First-principles data

Compound; Symmetry; Method; Modulus of elasticity in shear [GPa]; Tensile modulus [GPa]; Lateral contraction ratio ν; Crystal density [g/cm^3]; Bulk modulus −V(∂P/∂V) [GPa]; A_U; experiment
tetragonal Mg6In2Sn; P42/mnm, #136; DFT (r2SCAN); 17.5; 46.5; 0.33; 4.00; 45.1; 0.03; -
tetragonal La2CrIr3P4; P-4m2, #115; DFT (r2SCAN); 80.9; 207; 0.28; 9.92; 156; 0.05; -
C30H26Cu3N4O10; P-1; r2SCAN+rVV10; 4.2; 11.2; 0.34; 1.90; 9.8; 5.0; -
tetragonal La2RhAl4Ge2; I4/mmm, #139; DFT (r2SCAN); 54.9; 136; 0.24; 5.61; 85.7; 0.08; -
trigonal Hf2S; P-3m1, #164; DFT (r2SCAN); 66.8; 173; 0.29; 11.2; 139; 1.7; Hf2S (P63/mmc): density = 11 g/cm³ (x-ray)
orthorhombic Hf3GaC; Cmcm, #63; DFT (r2SCAN); 111; 269; 0.21; 12.1; 156; 0.20; -
hexagonal Y2PTe; P63/mmc, #194; r2SCAN+rVV10; 53.0; 130; 0.23; 5.43; 80.0; 0.23; -
monoclinic La3Al2Ge4; C2/m, #12; DFT (r2SCAN); 29.0; 76.2; 0.31; 5.90; 65.2; 2.1; -
hexagonal Y3Pd2PtSn3; P-62m, #189; DFT (r2SCAN); 53.0; 137; 0.29; 8.76; 108; 0.19; -
orthorhombic Hf2N2Te; Immm, #71; DFT (r2SCAN); 58.8; 152; 0.29; 8.90; 122; 2.1; -
monoclinic Sc2Pd3Cu2; C2/m, #12; DFT (r2SCAN); 44.9; 121; 0.35; 8.25; 131; 1.7; -
tetragonal Ti5In2Sb; I4/mmm, #139; DFT (r2SCAN); 66.6; 168; 0.26; 6.70; 117; 0.96; -